Calculated properties

clean m-HfO2(-111), F atom (in F5W; bonded to W; 2.8 Å above the adsorbate-free surface's top heavy atom) of the adsorbed product of the step WF6 → WF5* + F*, surface coverage 0.76 nm⁻²; r²SCAN+rVV10 (remark: the product may have lower forms); bond length F-W 1.86 Å